[HSE06 hybrid DFT] GaN₃Sr₃ [P6₃/m]: total magnetic moment per atom = 0.00 μ_B/atom
[r2SCAN meta-GGA] LiSb₂ [Fm-3m]: total magnetic moment per atom = 0.00 μ_B/atom
[r2SCAN+rVV10] Cs₂NNbO₂ [Pnma]: total magnetic moment per atom = 0.00 μ_B/atom
[r2SCAN meta-GGA] Ge₅La₂Pd₃ [Ibam]: total magnetic moment per atom = 0.00 μ_B/atom
[DFT (PBEsol)] AgBr₃Cd [R3c]: total magnetic moment per atom = 0.00 μ_B/atom
[r2SCAN meta-GGA] B1 LaSe: total magnetic moment per atom = 0.00 μ_B/atom
[r2SCAN+rVV10] BeCLa₂O [I4mm]: total magnetic moment per atom = 0.00 μ_B/atom
[r2SCAN+rVV10] AuLiNa₂Te₂ [Ibam]: total magnetic moment per atom = 0.00 μ_B/atom
[r2SCAN+rVV10] Ca(OH)I [C2/m]: total magnetic moment per atom = 0.00 μ_B/atom
[rev-vdW-DF2] Br₄Pd [P2/c]: total magnetic moment per atom = 0.00 μ_B/atom
[DFT (PBEsol)] LiMgIrGe [F-43m]: total magnetic moment per atom = 0.00 μ_B/atom
[r2SCAN+rVV10] KSe₄Th [Pmmm]: total magnetic moment per atom = 0.00 μ_B/atom
[DFT (PBE)] Ba₄CdSi₆ [P-6m2]: total magnetic moment per atom = 0.00 μ_B/atom
[r2SCAN meta-GGA] O₃₂V₆Zn₁₇ [P-1]: total magnetic moment per atom = 0.00 μ_B/atom
[r2SCAN+rVV10] Ga₂MgSe₄ [R-3m]: total magnetic moment per atom = 0.00 μ_B/atom
[r2SCAN meta-GGA] CuMnPd₂ [Fm-3m]: total magnetic moment per atom = 1.16 μ_B/atom
[r2SCAN meta-GGA] O₃Re [P6/mmm] (remark: the magnetic order is undecided): total magnetic moment per atom = 0.11 μ_B/atom
[r2SCAN meta-GGA] Na2AuTl [Fm-3m]: total magnetic moment per atom = 0.00 μ_B/atom
[r2SCAN meta-GGA] SrCuSb [P-6m2]: total magnetic moment per atom = 0.00 μ_B/atom
[r2SCAN meta-GGA] InCN2 [R-3m]: total magnetic moment per atom = 0.00 μ_B/atom
[rev-vdW-DF2] F₅Hg₄Sc [Cmmm]: total magnetic moment per atom = 0.00 μ_B/atom
[r2SCAN+rVV10] Ca₃GeS₄ [R3m]: total magnetic moment per atom = 0.00 μ_B/atom
[r2SCAN meta-GGA] B₅BeTh [P4mm]: total magnetic moment per atom = 0.00 μ_B/atom
[r2SCAN meta-GGA] Pt₄Si [P4/nmm]: total magnetic moment per atom = 0.00 μ_B/atom